Cu<sub>2</sub>GdLaO<sub>2</sub>S<sub>2</sub> (P4mm, no. 99) by r2SCAN => electric field gradient (EFG) V<sub>zz</sub> at lanthanum nuclei 3.53 ×10²¹ V/m², La-site field-gradient asymmetry parameter 0.00, La quadrupolar coupling constant C<sub>Q</sub> (absolute value) 17.6 MHz, highest NQR transition frequency for La 3.77 MHz, electric field gradient (EFG) V<sub>zz</sub> at gadolinium nuclei 14.8 ×10²¹ V/m², Gd-site field-gradient asymmetry parameter 0.00